compound & symmetry & system & method & distance between the Ga-N neighbours that the load stretches most (at 0% shear strain) [Å] & distance between the Ga-N neighbours that the load stretches most (at 1.4% shear strain) [Å] & distance between the Ga-N neighbours that the load stretches most (at 3.5% shear strain) [Å] & distance between the Ga-N neighbours that the load stretches most (at 7% shear strain) [Å] & distance between the Ga-N neighbours that the load stretches most (at 10.5% shear strain) [Å] & distance between the Ga-N neighbours that the load stretches most (at 14% shear strain) [Å] \\
\hline
gallium mononitride & P6$_3$mc & periodically ordered alloy containing 1 Al_Ga per 8 Ga lattice sites, wurtzite structure, neutral Ga7AlN8 cell of symmetry P3m1, in shear on (10-10) along [-12-10], other stresses relaxed & DFT (r2SCAN) & 1.955 & 1.958 & 1.963 & 1.972 & 1.981 & 1.990 \\